Va_In^0 (site 2 of 6) in In6Al2P5As3 [P1, no. 1] (supercell of 32 atoms) was studied in HSE06, where its calculated largest E_g near the Fermi energy equals 0.676 eV and its calculated electronic gap between occupied and empty levels equals 0.000 eV.

Zn_Al (3-fold site) in PdAl3 [P2_1/m, no. 11] (1 in every 36 substituted) was studied in r2SCAN, where its energy of substitution equals -0.1 eV.

Sn_Ga in LaGa [C2/c, no. 15] (1 in every 14 substituted) was studied in r2SCAN, where its energy of substitution equals -0.5 eV.

Within PET-MAD-S 1.6 (machine-learned potential), Y6Al2N [Fm-3m, no. 225] (remark: without LO-TO splitting) is found to have a highest Γ-point phonon frequency of 441 cm^-1.

A neutral Zr-on-Ga antisite in Zr3GaC2 [P63/mmc] (36-atom cell) was studied in PBEsol, where its near-Fermi-level density of states (DOS, window half-width ≈ 0.4 eV) equals 0.322 states/eV per atom.

Within MACE-MPA-0 (machine-learned potential), Ag2ZnSnS4 [I-42m, no. 121] is found to have a single-crystal elastic constant C44 of 24.53 GPa, a VRH Poisson's ratio of 0.355, a polycrystalline longitudinal elastic wave velocity v_l of 4.004 km s⁻¹, a shear sound speed (polycrystalline) of 1.899 km s⁻¹ and an elastic Debye temperature θ_D of 221.7 K.

Within r2SCAN, the Hf2GaN (10-10) surface [P6_3/mmc, no. 194] (t_film = 8.3 Å) is found to have an E_vac − E_F of 4.0 eV.

HfTi4MoN6 [C2/m, no. 12] was studied in PBEsol, where its near-Fermi-level density of states (DOS, window half-width ≈ 0.4 eV) equals 0.401 states/eV per atom.